{"formula": "VC (vanadium carbide)", "sg": "Fm-3m, cubic", "case": "cleavage along the (110) plane, stepped cut, 4.14 × 5.86 Å cell", "xc": "r²SCAN", "remark": "not checked against measurements; r2SCAN probably overstates the clean faces' magnetism; the slab has begun to turn into another phase", "Griffith work of fracture after relaxation (both fracture surfaces together, lowest-energy structure identified by r2SCAN) [J m-2]": 4.47}